Simulation summary

| Compound | Symmetry | Case | Method | Calculated electronic band gap [eV] |
|---|---|---|---|---|
| Zn2SrRb2S4 | #12 | - | r²SCAN | 2.7 |
| (001) Ni5Pt2Co2 surface | #12 | 10.8 Å thick | HSE | 0.0 |
| K2MgH4 | I4/mmm | (001) surface, 13.4 Å film | r²SCAN | 3.4 |
| (100) HgGeSe surface | #31 | 11.6 Å thick | HLE17 | 0.8 |
| Co2Fe7 | #164 | - | HSE03 | 0.0 |
| (101) Al5CuIr4 surface | #123 | 8.8 Å thick | HSE | 0.0 |
| (110) AlY3N surface | #63 | 6.8 Å thick | r2SCAN+SOC | 0.0 |
| V2IrC | R3m | (11-20) surface, 5.6 Å film | HSEsol | 0.0 |
| (11-20) MoCrCN surface | #164 | 4.1 Å thick | GGA-PBEsol | 0.0 |
| MnZnSnAgSe4 | #5 | - | r²SCAN | 0.0 |
| Cd2KCsP2 | #12 | - | HSE | 1.0 |
| Mg3Te2Se | #71 | - | HSE12 | 1.4 |
| (100) Zn3SSeTe surface | #44 | 4.0 Å thick | HSE06@PBE | 2.8 |
| (100) Ag2MgGeS4 surface | #82 | 11.3 Å thick | r2SCAN+rVV10 | 1.7 |
| (11-20) AlZn3Sc4 surface | #166 | 9.4 Å thick | GGA-PBEsol | 0.0 |
| Hf3MoRu2 | - | (110) film, about 11 Å thick, with Fe for the outermost Ru | HSE | 0.0 |